DFT results

Formula & Symmetry & System & Functional & Remark & Result \\
\hline
(100) monoclinic TaNbWMo$_{3}$ surface & P2$_{1}$/m, #11 & 13.5 Å thick & r2SCAN & - & surface formation energy 3.00 J/m^2 \\
tetragonal VCuAl & I4mm, #107 & neutral vanadium-on-aluminum antisite, 27-atom host supercell, chemical potentials taken from the elemental phases & OFR2 & doubtful: it includes the strain energy of another functional's geometry & energy of formation 0.89 eV \\
Y2NiIn & P4/mmm & (110) surface, 12.0 Å film & HSE06 & - & electron work function 3.34 eV \\
Mg3La3IrPd2 & P-62m & (10-10) surface, 13.0 Å film & PBEsol & - & surface formation energy 1.03 J/m^2 \\
cubic CaPd$_{7}$ & Fm-3m, #225 & neutral palladium monovacancy (next to 2 Ca and 10 Pd), cell size N$_{atoms}$ = 32 & r²SCAN+SOC & - & electronic density of states near the Fermi level (within about 0.4 eV) 1.087 states/eV per atom \\
hexagonal Sc$_{10}$Sb$_{3}$Te$_{3}$ & P-62m, #189 & substitutional chlorine impurity at the tellurium site, 1 out of 6 & PET-OMAD-S (machine-learned potential) & - & substitution energy 0.77 eV \\
(101) tetragonal MgHf$_{4}$Zr$_{5}$ surface & P4/mmm, #123 & 9.3 Å thick & LDA & - & electronic density of states near the Fermi level (within about 0.2 eV) 1.485 states/eV per atom \\
monoclinic La$_{2}$Mo$_{2}$C$_{3}$ & C2/m, #12 & - & r2SCAN & - & mean atomic volume 16.5 Å³/atom \\